Simulation summary

- hydroxylated α-cristobalite SiO2(101) with 4.9 single silanols per nm², reaction O-MoOCl3* + H → O-MoOCl2* + HCl (ligand's removal by a hydrogen atom; following O-H* + MoOCl4 → O-MoOCl3* + HCl; the grafted Mo is bonded to one O of the surface), surface cell area 1.63 nm²: RPBE//r2SCAN+rVV10 (remark: not checked against measurements) net reaction energy including product desorption, from separated reactants to separated products -2.18 eV
- bare Ru(0001), reaction Ru(EtCp)2 → C14H17Ru* + H* (by C-H scission; Ru(EtCp)2 = bis(ethylcyclopentadienyl)ruthenium) at a full inhibitor layer of bis(dimethylamino)dimethylsilane (bound by SiMe2(NMe2)2 → SiC6H17N2* + ½ H2; 1.9 per nm²), 1.57 nm² cell: rev-vdW-DF2//r2SCAN+rVV10 (remark: not checked against measurements; the inhibitors move aside, over an unknown barrier) reaction energy before product desorption, relative to the separated reactants -0.16 eV